First-principles data

We ran r²SCAN+rVV10 on the reaction N-Al(NH2)(OiPr)* + NH3 → N-Al(NH2)2* + iPrOH (co-reactant's ligand exchange; following N-H* + AlMe2(OiPr) → N-AlMe(OiPr)* + CH4 and then N-AlMe(OiPr)* + NH3 → N-Al(NH2)(OiPr)* + CH4; the grafted Al is bonded to one N and two NH2 of the surface) on β-Si3N4(0001) slab with 6.0 NH2 and 6.0 NH surface sites per nm² (simulation box cross-sectional area: 1.50 nm2) (remark: not checked against measurements; includes a rearrangement of the surface; other bonds change too) and found that its energy of adsorption of the unreacted species (exothermic taken as negative) is -0.55 eV.

We ran rev-vdW-DF2//r²SCAN+rVV10 on the ligand transfer F* + BCl3 → Cl* + BFCl2, which hands Cl to a top Hf atom (originally bonded to 6 F; already with 1 Cl in place of as many F) on HfF4(100) surface (periodic surface cell, 1.52 nm² in area) (remark: not checked against measurements) and found that its adsorption energy of the unreacted molecule (negative = exothermic) is -0.32 eV, its ΔEr from isolated reactants to desorbed products is 0.05 eV, its ΔE_rxn (separated reactants → adsorbed products, before desorption) is -0.17 eV and its ΔE_des of the gaseous product is 0.23 eV.

When the etch step CF3I(g) → CF3 (on 1 O) + I (on 3 In) (CF3I breaking its C-I bond) on adsorbate-free bixbyite In2O3(111) (simulation box with 1.78 nm² in-plane area) is calculated with HSE06-D3(BJ)//r²SCAN+rVV10 (remark: not checked against measurements), the adsorption energy of the pre-reaction complex (negative if exothermic) is -0.85 eV and the reaction energy ΔEr (product relative to isolated reactants) is -3.83 eV.

When the reaction AlMe3 → AlMe2* + Me* (dissociative adsorption) on clean nickel (111) surface (slab model with a 0.83 nm² lateral cell) is calculated with r²SCAN+rVV10 (remark: not checked against measurements), the precursor-state adsorption energy before reaction (negative = bound) is -1.73 eV and the ΔE_rxn from the separated reactants to the product is -2.07 eV.

We ran r²SCAN+rVV10 on the etch step CH3Cl(g) → CH3 (on 1 P) + Cl (on 1 In) (CH3Cl breaking its C-Cl bond) on clean InP(110) (periodic surface cell, 1.47 nm² in area) (remark: not checked against measurements) and found that its adsorption energy of the unreacted molecule (negative = exothermic) is -0.59 eV and its ΔE from the separated reactants to the product is -1.82 eV.

We ran r²SCAN+rVV10 on the reaction SiH3(g) + H* → SiH4(g) (abstraction by a radical) at a surface C atom on H-passivated diamond(110) (slab model with a 1.07 nm² lateral cell) (remark: not checked against measurements) and found that its precursor-state adsorption energy before reaction (negative = bound) is -0.23 eV, its reaction energy after desorption of the gaseous product, relative to the separated reactants is 0.19 eV, its ΔE_rxn from the separated reactants to the adsorbed products, prior to desorption is -0.06 eV and its energy of desorption of the gaseous product is 0.25 eV.

We ran r²SCAN+rVV10 on the etch step (*N)(*O)2Si(NH2) + HCl(g) → (*N)(*O)SiCl(NH2) + *OH (HCl breaking the Si-O back bond) on amorphous Si2N2O surface with 1.7 NH2/nm², 3.4 OH/nm² and 3.4 NH/nm² (cleavage of the 1.63 Å bond of the Si initially coordinated by O at 1.63 and 1.64 Å and N at 1.71 and 1.72 Å, cell area 1.18 nm²) (remark: not checked against measurements; a proton is already shared or passed in the adsorbed state; one patch of a glass that a learned potential made; one site of one small amorphous model; the surface is metastable, as it has a lower form) and found that its adsorption energy of the pre-reaction complex (negative if exothermic) is -0.85 eV.

We ran HSE06-D3(BJ)//r²SCAN+rVV10 on the reaction O-SnBr3* + H2O → O-SnBr2(OH)* + HBr (co-reactant's ligand exchange; following O-H* + SnBr4 → O-SnBr3* + HBr; the grafted Sn is bonded to one O and two OH of the surface) on hydroxylated beta-Ga2O3 (010) surface with 5.8 terminal and 5.8 bridging OH groups per square nanometre (slab model with a 1.37 nm² lateral cell) (remark: not checked against measurements) and found that its precursor-state adsorption energy before reaction (negative = bound) is -0.84 eV, its reaction energy after desorption of the gaseous product, relative to the separated reactants is 0.84 eV and its energy of reaction from isolated reactants to isolated products, at the best site identified is 0.62 eV.

We ran rev-vdW-DF2//r²SCAN+rVV10 on the etch step (*Ge)2(*GeF)GeF + Br2(g) → (*Ge)2GeBrF + *GeBrF (Br2 breaking the Ge-Ge dimer bond) on Ge(100)-(2×1), with one F on each dimer atom (1.28 nm² cell) (remark: not checked against measurements) and found that its adsorption energy of the pre-reaction complex (negative if exothermic) is -0.29 eV and its reaction energy ΔEr (product relative to isolated reactants) is -2.64 eV.

We ran RPBE//r²SCAN+rVV10 on the reaction O-Mn(EtCp)* + HCOOH → O-Mn(O2CH)* + EtCpH (co-reactant's ligand exchange; following O-H* + Mn(EtCp)2 → O-Mn(EtCp)* + EtCpH; the grafted Mn is bonded to one O and one OH of the surface) on low-cristobalite SiO2(101) with 4.9 single silanol groups per square nanometre (slab model with a 1.63 nm² lateral cell) (remark: not checked against measurements) and found that its precursor-state adsorption energy before reaction (negative = bound) is -0.19 eV, its reaction energy after desorption of the gaseous product, relative to the separated reactants is -0.70 eV, its ΔE_rxn from the separated reactants to the adsorbed products, prior to desorption is -0.83 eV and its energy of desorption of the gaseous product is 0.13 eV.

We ran rev-vdW-DF2//r²SCAN+rVV10 on the reaction N2H4(g) → N2H3* + H* (dissociative adsorption; N2H3 goes to the Al adatom and H to the N rest atom) at an adatom and the nearest rest atom (bare Al and bare N) on clean AlN(000-1)-2×2 with Al adatoms (1.00 nm² cell) (remark: not checked against measurements) and found that its precursor-state adsorption energy before reaction (negative = bound) is -2.02 eV and its ΔE_rxn from the separated reactants to the product is -2.93 eV.

When the reaction GeH3SiH3(g) → GeH2SiH3* + H* (dissociative adsorption) at neighbouring atoms of two dimers in one row (bare Si and bare Si) on clean Si(001)-(2×1) surface (simulation box cross-sectional area: 2.36 nm2) is calculated with HSE06-D3(BJ)//r²SCAN+rVV10 (remark: not checked against measurements), the energy of adsorption of the unreacted species (exothermic taken as negative) is -0.91 eV, the ΔE_rxn (separated reactants → product) is -2.43 eV and the reaction energy from the separated reactants to the product, at the best site found is -2.68 eV.

We ran ωB97M-V//r²SCAN+rVV10 on the reaction S-H* + InMe3 → S-InMe2* + CH4 (first ligand exchange) on zinc-blende ZnS(110) at full H2S coverage (one per top Zn), one third dissociatively adsorbed as SH and H (slab model with a 1.22 nm² lateral cell) (remark: not checked against measurements) and found that its precursor-state adsorption energy before reaction (negative = bound) is -0.96 eV, its reaction energy after desorption of the gaseous product, relative to the separated reactants is -2.66 eV, its ΔE_rxn from the separated reactants to the adsorbed products, prior to desorption is -2.87 eV and its energy of desorption of the gaseous product is 0.21 eV.

We ran RPBE//r²SCAN+rVV10 on the reaction O-H* + BCl3 → O-BCl2* + HCl (first ligand exchange) on hydroxylated monoclinic HfO2(001), with 7.6 bridging OH per nm² (1.06 nm² cell) (remark: not checked against measurements) and found that its energy of adsorption of the unreacted species (exothermic taken as negative) is -0.54 eV, its ΔE from infinitely separated reactants to infinitely separated products is -0.79 eV, its energy of the adsorbed products relative to the separated reactants, prior to desorption is -0.74 eV and its volatile by-product desorption energy is -0.04 eV.

When the etch step F2(g) → F (on a further Ge and a further Ge) + F (on the site's neighbour Ge), with the surface's Ge-Ge parted (the first reaction of F2 near the Si-Ge back bond of (*Ge)(*GeF)(*Si)SiF) on Si0.5Ge0.5(100)-(2×1):F (one F per dimer atom) (near the site: one Ge that starts bonded to Si at 2.39, Ge at 2.44, Ge at 2.44 and Ge at 2.45 Å, 1.22 nm² cell) is calculated with r²SCAN+rVV10 (remark: not checked against measurements; one random arrangement of the alloy), the adsorption energy of the pre-reaction complex (negative if exothermic) is -0.29 eV and the reaction energy ΔEr (product relative to isolated reactants) is -4.75 eV.

When the reaction O-InEt2* + H2O → O-InEt(OH)* + C2H6 (co-reactant's ligand exchange; following O-H* + InEt3 → O-InEt2* + C2H6; the grafted In is bonded to two O of the surface) on amorphous InGaZnO4 with a surface OH density of 6.9 nm⁻² (simulation box cross-sectional area: 1.16 nm2) is calculated with r²SCAN+rVV10 (remark: not checked against measurements; one patch of a glass that a learned potential made), the energy of adsorption of the unreacted species (exothermic taken as negative) is -0.94 eV and the energy of reaction ΔEr at the most favourable site studied (reactants and products both separated) is -1.19 eV.